Calculated properties

Calculations on Ni-substituting Zn at the [001] symmetric tilt Σ5 (310) grain boundary in CsCl-type NiAl (one solute atom per 0.78 nm²) with r²SCAN (remark: not checked against measurements; the host has moments that may be an artifact) yield a Rice-Wang change in the work of separation per solute atom (negative if embrittling) (solute at its most stable site on either fracture surface) of -1.10 eV, a change in the work of separation per area (solute at its most stable site on either fracture surface) of -0.23 J/m² and a free-surface segregation energy from a substitutional site in bulk NiAl (negative if bound) (solute at its most stable site on either fracture surface) of -1.75 eV. With GGA-PBEsol, we obtain for F at the Σ7 (321)[-111] symmetric tilt grain boundary in bcc Mo (one solute atom per 0.93 nm²) (remark: only its sign in r2SCAN was checked against measurements) a Rice-Wang change in the work of separation per solute atom (negative if embrittling) (solute left where the cleavage finds it) of -3.31 eV. With r²SCAN, we obtain for Al₃Sc (L12, Cu3Au structure type), Σ5 (210)[001] symmetric tilt GB, Mg on Sc site (one solute atom per 1.12 nm²) (remark: not checked against measurements) a Rice-Wang change in the work of separation per solute atom (negative if embrittling) (solute at its most stable site on either fracture surface) of -0.58 eV, a change in the work of separation per area (solute at its most stable site on either fracture surface) of -0.08 J/m² and a free-surface segregation energy from a substitutional site in bulk Al3Sc (negative if bound) (solute at its most stable site on either fracture surface) of -1.03 eV. With GGA-PBEsol, we obtain for C segregated at the Σ5 (310)[001] symmetric tilt grain boundary in fcc Ir (one solute atom per 0.94 nm²) (remark: only its sign in r2SCAN was checked against measurements) a Rice-Wang change in the work of separation per solute atom (negative if embrittling) (solute at its most stable site on either fracture surface) of -0.91 eV. With RPBE, we obtain for Ni-site Cl at the (101) twin boundary in NiSi (MnP structure type) (one solute atom per 1.01 nm²) (remark: not checked against measurements; the fracture surfaces are metastable) a Rice-Wang change in the work of separation per solute atom (negative if embrittling) (solute at its most stable site on either fracture surface) of -3.75 eV. With RPBE, we obtain for interstitial N at the metastable form of the coincidence interface of Si-terminated NiSi2(111) with O-terminated α-quartz SiO2(0001) (one solute atom per 0.88 nm², matched at 7:4 surface cells, rotated by 19.1°, SiO2 strained by 2.4% and 2.4%) (remark: the same calculation in r2SCAN missed its lab check; an idealized interface, with no sites tried inside the SiO2; the partner has distorted; the clean interface may be only metastable; the fracture surfaces are metastable; the conductor would break within itself first; the bare oxygen-rich face may have a lower form) a Rice-Wang change in the work of separation per solute atom (negative if embrittling) (solute on the NiSi2 fracture surface) of -0.32 eV. With GGA-PBEsol, we obtain for Cd at the Σ9 (221)[1-10] symmetric tilt grain boundary in fcc Al (one solute atom per 0.96 nm²) (remark: only its sign in r2SCAN was checked against measurements) a Rice-Wang change in the work of separation per solute atom (negative if embrittling) (solute at its most stable site on either fracture surface) of -0.48 eV. With GGA-PBEsol, we obtain for Cu (fcc) sigma-9 (221)[11̄0] symmetric tilt boundary containing P (one solute atom per 0.77 nm²) (remark: only its sign in r2SCAN was checked against measurements) a Rice-Wang change in the work of separation per solute atom (negative if embrittling) (solute at its most stable site on either fracture surface) of -0.64 eV. With r²SCAN, we obtain for P substituting for Si at the coincidence interface of C54 TiSi2(001) with Ru(0001) (one solute atom per 0.79 nm², matched at 1:3 surface cells, rotated by 29.9°, Ru strained by 2% and 1.4%, with a the shortest axis and c the longest) (remark: this method missed its lab check; an idealized interface, with no sites tried inside the Ru; the conductor would break within itself first) a Rice-Wang change in the work of separation per solute atom (negative if embrittling) (solute on the TiSi2 fracture surface) of -0.36 eV and a change in the work of separation per area (solute on the TiSi2 fracture surface) of -0.07 J/m². Calculations on Sn_Ti at the (011) twin boundary in C54 TiSi₂ (one solute atom per 1.13 nm², with a the shortest axis and c the longest) with r²SCAN (remark: not checked against measurements; the fracture surfaces are metastable) yield a Rice-Wang change in the work of separation per solute atom (negative if embrittling) (solute left where the cleavage finds it) of -3.15 eV, a change in the work of separation per area (solute left where the cleavage finds it) of -0.45 J/m² and a free-surface segregation energy from a substitutional site in bulk TiSi2 (negative if bound) (solute left where the cleavage finds it) of -4.10 eV. With GGA-PBEsol, we obtain for hcp Ru (112̄4)[11̄00] symmetric tilt grain boundary containing B (one solute atom per 0.65 nm²) (remark: only its sign in r2SCAN was checked against measurements) a Rice-Wang change in the work of separation per solute atom (negative if embrittling) (solute at its most stable site on either fracture surface) of 0.48 eV. With r²SCAN, we obtain for F at the Rh Σ11 (113) symmetric tilt GB with [11̄0] tilt axis (fcc) (one solute atom per 0.84 nm²) (remark: only its sign was checked against measurements) a Rice-Wang change in the work of separation per solute atom (negative if embrittling) (solute left where the cleavage finds it) of -2.52 eV and a change in the work of separation per area (solute left where the cleavage finds it) of -0.48 J/m².